Calculated properties

formula; space group; experimental value; theory; result
MgCdHf2N4; P2/c; -; DFT (r2SCAN); "crystallographic density Dx 9.58 g/cm^3; formation energy ΔEcp relative to the most competing phases 95 meV/atom; crystal binding energy relative to isolated atoms 5.62 eV per atom"
Sc2Hf5TiN8; P4/mmm, No. 123; -; DFT (LDA); "crystallographic density Dx 10.96 g/cm^3; formation energy ΔEcp relative to the most competing phases 17 meV/atom; N(EF) 0.30 per eV per atom"
FeAuO3; Pnma; -; r2SCAN+U; "crystallographic density Dx 8.64 g/cm^3; formation energy ΔEcp relative to the most competing phases 36 meV/atom"
TiVGaGeC; Pnma, No. 62; -; DFT (r2SCAN); "crystallographic density Dx 6.14 g/cm^3; formation energy ΔEcp relative to the most competing phases 35 meV/atom; crystal binding energy relative to isolated atoms 5.31 eV per atom; N(EF) 0.29 per eV per atom"
WC-type NbN; -; "NbN (phase not stated): cohesive energy = 7.51 eV per atom; NbN (δ, cubic, Fm-3m): density = 8.3 g/cm³"; DFT (r2SCAN); "crystallographic density Dx 8.17 g/cm^3; crystal binding energy relative to isolated atoms 6.94 eV per atom; N(EF) 0.083 per eV per atom"
RbTi10O2N9; R-3m; -; DFT (r2SCAN); "crystallographic density Dx 5.39 g/cm^3; formation energy ΔEcp relative to the most competing phases 38 meV/atom; crystal binding energy relative to isolated atoms 6.41 eV per atom; N(EF) 0.38 per eV per atom"
CrIr3; P6_3/mmc, No. 194; -; DFT (r2SCAN); "crystallographic density Dx 18.98 g/cm^3; formation energy ΔEcp relative to the most competing phases 29 meV/atom; crystal binding energy relative to isolated atoms 6.43 eV per atom; N(EF) 0.69 per eV per atom"
Ac2GaN3; Cmc2_1, No. 36; -; r2SCAN+rVV10; "crystallographic density Dx 8.87 g/cm^3; formation energy ΔEcp relative to the most competing phases 104 meV/atom; crystal binding energy relative to isolated atoms 5.30 eV per atom"